First-principles data

VRh3 (111) surface (Pm-3m, cubic) / DFT-r2SCAN / γ_surf 2.5 J m⁻²
GaAlSiO4 (110) surface (Pna21, orthorhombic) / DFT-r2SCAN / γ_surf 0.7 J m⁻²
pyrite-type SnO2 (Pa-3), (311) surface / DFT-r2SCAN / γ_surf 1.6 J m⁻²
SOF2 (111) surface (P21/c, monoclinic) / r2SCAN+rVV10 / γ_surf 0.1 J m⁻²
Rb2GeCl6 (110) surface (Fm-3m, cubic) / r2SCAN+rVV10 / γ_surf 0.2 J m⁻²
ZrTi2B4C (01-18) surface (R-3m, rhombohedral) / DFT-r2SCAN / γ_surf 2.7 J m⁻²
KGa3Al2SnP6 (11-26) surface (R3m, rhombohedral) / DFT-r2SCAN (remark: may be polar) / γ_surf 0.8 J m⁻²
KAlSb4 (001) surface (Pnma, orthorhombic) / r2SCAN+rVV10 (remark: may be polar) / γ_surf 0.6 J m⁻²
VW4 (01-12) surface (R-3m, rhombohedral) / DFT-r2SCAN / γ_surf 3.8 J m⁻²
Li2Al4NbVN8 (P21), (10-1) surface / DFT-r2SCAN / γ_surf 1.8 J m⁻²
Ca2LaTaO6 (1-12) surface (P-1, triclinic) / DFT-r2SCAN / γ_surf 1.1 J m⁻²
Be2Si3O8 (C2), (20-1) surface / DFT-r2SCAN / γ_surf 0.9 J m⁻²
MgFe2As2 (001) surface (P-4m2, tetragonal) / DFT-r2SCAN / γ_surf 0.5 J m⁻²
Re2B3 (10-11) surface (R-3m, rhombohedral) / r2SCAN+rVV10 / γ_surf 3.1 J m⁻²
Ga5N4 (P3m1), (0001) surface / DFT-r2SCAN / γ_surf 1.1 J m⁻²
HfGe2N4 (001) surface (P4122, tetragonal) / DFT-r2SCAN / γ_surf 1.5 J m⁻²